## gaseous HfEt, name: ethylhafnium
PBE0-D3(BJ)//ωB97X-D3(BJ) results
remark: not checked against measurements
vertical ionization energy: 6.25 eV
adiabatic ionization energy (the cation is rearranged): 6.19 eV

## glassy InGaZnO$_{4}$, Ga atom (with a share of the trapped electrons; neighbours O at 1.87, 1.89 and 1.96 Å; nearest metal In at 2.63 Å; 1.69 Å from the defect) at an O vacancy (charge 0; the missing O was bonded to 2 In and 1 Ga; nearest metals Ga at 1.7 Å, In at 1.9 Å, In at 2.7 Å, In at 3.5 Å and In at 3.6 Å)
r2SCAN results
remark: a learned potential made the glass
gain of s electrons in the atom's sphere (relative to the same atom without the defect): 0.09

## Sn_In near the a-HfO$_{2}$/a-In$_{2}$O$_{3}$ interface, 0.3 Å into the amorphous In2O3 from interface 1
r2SCAN results
remark: one site in one model; shallow levels aren't counted
stable charge across the gap of amorphous In2O3: 1 e

## bond cleavage in Ta(CH$_{3}$)$_{2}$Cl* yielding Ta(CH$_{3}$)$_{2}$* + Cl* on ε-TaN(10$\bar{1}$1) terminated by N atoms
rev-vdW-DF2 results
Ta-Cl distance in the transition state (breaking bond): 2.89 Å
magnitude of the transition state's imaginary frequency (rigid slab): 41 cm-1
net Bader charge on the adsorbate in the transition state: 0.11 e
zero-point correction to the forward barrier: -0.03 eV

## zinc-blende SiGe, vacancy–B defect pair (V$_{\mathrm{Si}}$–B$_{\mathrm{Si}}$), an ordered alloy, charge -1, Cs symmetry
r2SCAN results
remark: another spin is lower in r2SCAN
mean distance from B to 3 Ge neighbours (for the defect's B, 64-site cell, one k-point): 2.133 Å
net spin moment: 2 μB

## gas-phase dissociative ionization e⁻ + Si(NMe2)2(OH) → Si(NMe2)2⁺ + OH + 2 e⁻
PBE0-D3(BJ)//ωB97X-D3(BJ) results
remark: not checked against measurements
thermochemical threshold energy at 0 K: 10.82 eV

## free pair of neutral boron and zinc atoms, lowest electronic state found, the interaction energy over the bare nuclei's repulsion
scalar-relativistic r2SCAN results
remark: not checked against measurements
screening function (0.8 Å apart): 0.0227
screening function (0.9 Å apart): 0.0161
screening function (1 Å apart): 0.0116
screening function (1.1 Å apart): 0.00823
screening function (1.2 Å apart): 0.00572
screening function (1.3 Å apart): 0.00384

## diamond (C), substitutional Au impurity, charge -1, 2 unpaired electrons
HSE06 results
remark: rough, as its spin state depends on the k-points
on-site force constant of Au (softest direction): 38.5 eV/Å²
on-site force constant of Au (intermediate direction): 38.5 eV/Å²
on-site force constant of Au (stiffest direction): 49.7 eV/Å²

## gas-phase dissociation CF3CH=CHCF3⁻ → CF3CHCH + CF3⁻, parent molecule: (E)-1,1,1,4,4,4-hexafluoro-2-butene
ωB97M-V//ωB97X-D3(BJ) results
remark: not checked against measurements
dissociation energy at 0 K: 3.39 eV

## amorphous oxide with a metal composition of In:Ga:Zn = 5:1:6, O atom (bonded to 2 In and 1 Zn; to 2 In, 1 Ga and 1 Zn without the defect; 1.78 Å from the defect) at an O vacancy (charge +2; the missing O was bonded to 2 In and 2 Zn; nearest metals Zn at 1.9 Å, In at 2.2 Å, In at 2.3 Å, Zn at 2.6 Å and Ga at 3.2 Å)
LAK on r2SCAN geometries results
remark: such values missed their lab check; a learned potential made the glass
quadrupole coupling C_Q of ¹⁷O: 4.88 MHz

## zincite (ZnO), F–Cu defect pair (F$_{\mathrm{O}}$–Cu$_{\mathrm{Zn}}$), charge +1, spin 1/2, about Cs symmetry, nucleus: Zn with 4 O at 1.96 to 2.01 Å, 3.15 Å from the atom with the most spin, mean of 2 alike
PBEsol on HSE06 geometries results
remark: the isotropic part lacks core polarization
isotropic ⁶⁷Zn hyperfine coupling a: -0.57 MHz
axial ⁶⁷Zn hyperfine coupling b (A∥ = a + 2b): 1.45 MHz

## AuCu3-type YSn3 (Pm-3m), r2SCAN structure
r2SCAN+SOC + Boltzmann transport with a constant relaxation time results
remark: the same calculation in r2SCAN missed its lab check on Hall coefficients for a constant mean free path; the mean Hall coefficient's sign depends on the scattering that is assumed
ordinary weak-field Hall coefficient at 295 K (negative if electron-like): 0.527 ×10⁻¹⁰ m³/C